{"formula": "ScHfCN", "sg": "R3m", "xc": "DFT-r2SCAN", "modulus of rigidity [GPa]": 172, "Young's modulus [GPa]": 410}
{"formula": "HgTe", "sg": "F-43m", "xc": "DFT-PBEsol", "modulus of rigidity [GPa]": 14, "Young's modulus [GPa]": 38, "experiment": "shear modulus = 14.6 GPa (290 K, Hill average from single-crystal stiffnesses), Young's modulus = 39.4 GPa (290 K, Hill average from single-crystal stiffnesses)"}